[collision-limit rate theory on ωB97M-V//ωB97X-D3(BJ)] gas-phase protolysis Cu(acac)2 + CH3CH(CH3)OH → Cu(CH3CH(CH3)O)(acac) + Hacac, Hacac: acetylacetone (enol), acac: acetylacetonate (remark: this method missed its lab check on rates; no saddle was found, and the real rate may be far lower): log10 per-collision reaction probability (upper bound, 100 °C, high-pressure limit) = -12.7, log10 per-collision reaction probability (upper bound, 200 °C, high-pressure limit) = -9.8, log10 per-collision reaction probability (upper bound, 300 °C, high-pressure limit) = -8.0, log10 per-collision reaction probability (upper bound, 400 °C, high-pressure limit) = -6.7
[collision-limit rate theory on ωB97M-V//ωB97X-D3(BJ)] gas-phase reaction ScHCl2 + H2 → ScH2Cl + HCl (remark: this method missed its lab check on rates; no saddle was found, and the real rate may be far lower): log10 per-collision reaction probability (upper bound, 100 °C, high-pressure limit) = -28.9, log10 per-collision reaction probability (upper bound, 200 °C, high-pressure limit) = -22.6, log10 per-collision reaction probability (upper bound, 300 °C, high-pressure limit) = -18.6, log10 per-collision reaction probability (upper bound, 400 °C, high-pressure limit) = -15.7
[collision-limit rate theory on ωB97M-V//ωB97X-D3(BJ)] the gas-phase protolysis Zr(NH2)3Cl + NH3 → Zr(NH2)4 + HCl (remark: this method missed its lab check on rates; no saddle was found, and the real rate may be far lower): log10 per-collision reaction probability (upper bound, 100 °C, high-pressure limit) = -15.4, log10 per-collision reaction probability (upper bound, 200 °C, high-pressure limit) = -12.1, log10 per-collision reaction probability (upper bound, 300 °C, high-pressure limit) = -9.9, log10 per-collision reaction probability (upper bound, 400 °C, high-pressure limit) = -8.4